First-principles data

Compound & Symmetry & Case & Functional & Surface energy [J/m2] \\
\hline
ZrSeS₂ & P2₁/m, No. 11 & (1 0 2)-oriented surface, terminated by a half layer of S, with a half layer of S, Zr, a half layer of S, Se, Se, a half layer of S and Zr beneath & r2SCAN+rVV10 & 0.38 \\
Ir₅Sn₇ & I4mm, No. 107 & (1 1 0)-oriented surface, terminated by a half layer of Sn, with Sn beneath & r²SCAN & 1.32 \\
AlB2-type U₂Ti & - & (10-11)-oriented surface, U-terminated, with Ti beneath & r²SCAN & 2.02 \\
LiEu₂(CN₂)Br₃ & Fd-3m, No. 227 & (1 0 0)-oriented surface, terminated by a half layer of Br, with Br beneath & r²SCAN & 0.42 \\